Computed values

Within r²SCAN on HSE06 geometries, the titanium interstitial (Ti_i) in α-germanium (at the measured lattice, charge +2, spin 1, about C3v symmetry, nucleus: Ge with 4 Ge at 2.44 to 2.52 Å and 1 Ti at 2.92 Å, 2.92 Å from the atom with the most spin, mean of 3 alike) (remark: a mean over unlike nuclei or directions; the isotropic part lacks core polarization) is found to have an isotropic ⁷³Ge hyperfine coupling a of -2.68 MHz and an axial ⁷³Ge hyperfine coupling b (A∥ = a + 2b) of -2.21 MHz.
Within DFT-HSE06, germanium-site yttrium next to oxygen-site fluorine (Y_Ge–F_O) in α-quartz germania (space group P3121, #152) (charge +1, spin 1/2, about C1 symmetry, nucleus: Ge with 4 O at 1.73 to 1.80 Å, 1.8 Å from the atom with the most spin) (remark: the isotropic part lacks core polarization) is found to have an isotropic ⁷³Ge hyperfine coupling a of 21.7 MHz and an axial ⁷³Ge hyperfine coupling b (A∥ = a + 2b) of 0.46 MHz.
Within r²SCAN on HSE06 geometries, aluminum-site silicon next to aluminum-site germanium (Si_Al–Ge_Al) in wurtzite aluminum nitride (charge -1, spin 1/2, about Cs symmetry, nucleus: Ge with 2 N at 2.03 Å, part of the defect and with the most spin) (remark: this charge is never the stable one; the isotropic part lacks core polarization) is found to have an isotropic ⁷³Ge hyperfine coupling a of 34.1 MHz and an axial ⁷³Ge hyperfine coupling b (A∥ = a + 2b) of -28.4 MHz.
Fe on Si's site in zinc-blende SiGe (space group F-43m) (an ordered alloy, charge 0, spin 2, about C3v symmetry, nucleus: Ge with 3 Si at 2.39 to 2.40 Å and 1 Fe at 2.47 Å, 2.47 Å from the atom with the most spin) was studied in DFT-HSE06 (remark: the isotropic part lacks core polarization), where its isotropic ⁷³Ge hyperfine coupling a equals -0.49 MHz and its axial ⁷³Ge hyperfine coupling b (A∥ = a + 2b) equals 1.34 MHz.